First-principles data

4H-carborundum, Si_C-F_C associate, 4H polytype, charge 0, spin 1/2, on the quasi-cubic site of C and the quasi-cubic site of C, about C1 symmetry, nucleus: Si with 2 C at 1.88 to 1.91 Å and 2 Si at 2.21 to 2.45 Å, 3.21 Å from the atom with the most spin
functional: PBEsol on HSE06 geometries
remark: the isotropic part lacks core polarization
²⁹Si a_iso: -68.9 MHz
²⁹Si anisotropic hyperfine parameter b (with A∥ = a + 2b): -3.25 MHz

diamond cubic Si (Fd-3m), B on Si's site next to Te on Si's site, charge 0, spin 1/2, about Cs symmetry, nucleus: Si with 3 Si at 2.33 to 2.34 Å and 1 Te at 2.66 Å, with the most spin, mean of 2 alike
functional: r2SCAN on HSE06 geometries
remark: the cell is far too small for this state; sensitive to the k-mesh; the isotropic part lacks core polarization
²⁹Si a_iso: -15.7 MHz
²⁹Si anisotropic hyperfine parameter b (with A∥ = a + 2b): -9.16 MHz

hafnium(IV) silicate (I41/amd), F_O-F_O associate, charge +1, spin 1/2, about C2 symmetry, nucleus: Si with 2 O at 1.63 Å and 2 F at 1.79 Å, with the most spin
functional: DFT-HSE06
remark: this charge is never the stable one; the isotropic part lacks core polarization
²⁹Si a_iso: -1380 MHz
²⁹Si anisotropic hyperfine parameter b (with A∥ = a + 2b): -52.8 MHz

β-trisilicon tetranitride (P63/m), Si_N-B_Si associate, charge +1, spin 1/2, on the N site with 3 Si at a mean 1.73 Å, about C1 symmetry, nucleus: Si with 3 N at 1.71 to 1.72 Å and 1 Si at 2.21 Å, 2.21 Å from the atom with the most spin
functional: r2SCAN on HSE06 geometries
remark: the isotropic part lacks core polarization
²⁹Si a_iso: -24.3 MHz
²⁹Si anisotropic hyperfine parameter b (with A∥ = a + 2b): -4.12 MHz

ordered Hf0.5Zr0.5O2 (Pc), O_i-Si_Hf associate, polar orthorhombic phase, Hf and Zr in alternate (001) planes, charge -1, spin 1/2, about C1 symmetry, nucleus: Si with 6 O at 1.74 to 2.01 Å, part of the defect, 1.75 Å from the atom with the most spin
functional: DD-PBE0 on HSE06 geometries
remark: this charge is never the stable one; the isotropic part lacks core polarization
²⁹Si a_iso: 18.1 MHz
²⁹Si anisotropic hyperfine parameter b (with A∥ = a + 2b): -0.97 MHz

zinc-blende Si0.5Ge0.5, Fe_Si center, an ordered alloy, charge 0, spin 2, about C3v symmetry, nucleus: Si with 4 Ge at 2.39 to 2.40 Å, 7.86 Å from the atom with the most spin, mean of 6 alike
functional: DD-PBE0 on HSE06 geometries
remark: the isotropic part lacks core polarization
²⁹Si a_iso: -1.31 MHz
²⁹Si anisotropic hyperfine parameter b (with A∥ = a + 2b): -0.35 MHz

gallium monoarsenide, V_Ga-Si_As associate, charge -1, spin 1/2, about Cs symmetry, nucleus: Si with 3 Ga at 2.40 Å, part of the defect, 4.15 Å from the atom with the most spin
functional: PBEsol on HSE06 geometries
remark: this charge is never the stable one; not a gapped ground state in this method; the isotropic part lacks core polarization
²⁹Si a_iso: -2.15 MHz
²⁹Si anisotropic hyperfine parameter b (with A∥ = a + 2b): 1.22 MHz

monoclinic zirconium(IV) oxide, Ti_Zr-Si_Zr associate, charge -1, spin 1/2, about C1 symmetry, nucleus: Si with 4 O at 1.64 to 1.71 Å and 1 Ti at 2.84 Å, part of the defect, 2.84 Å from the atom with the most spin
functional: DFT-HSE06
remark: the isotropic part lacks core polarization
²⁹Si a_iso: -5.13 MHz
²⁹Si anisotropic hyperfine parameter b (with A∥ = a + 2b): -0.62 MHz

low quartz (silicon(IV) oxide), Hf_Si-As_Si associate, charge 0, spin 1/2, about C1 symmetry, nucleus: Si with 4 O at 1.61 to 1.62 Å, 3.11 Å from the atom with the most spin
functional: r2SCAN on HSE06 geometries
remark: this charge is never the stable one; the isotropic part lacks core polarization
²⁹Si a_iso: -17.1 MHz
²⁹Si anisotropic hyperfine parameter b (with A∥ = a + 2b): -2.79 MHz

sinoite (disilicon dinitride oxide), Cr_Si center, charge -1, spin 3/2, about C1 symmetry, nucleus: Si with 1 O at 1.63 Å and 3 N at 1.67 to 1.74 Å, 3.06 Å from the atom with the most spin
functional: r2SCAN on HSE06 geometries
remark: the isotropic part lacks core polarization
²⁹Si a_iso: -8.73 MHz
²⁹Si anisotropic hyperfine parameter b (with A∥ = a + 2b): -0.79 MHz